First-principles data

crystal & symmetry & case & theory & energy relative to the C2 order with 67% unlike pairs [meV/atom] \\
\hline
As2GeMg2P2Si & #1 & P1 site ordering, fraction of unlike pairs = 50% & PBEsol & 2.893 \\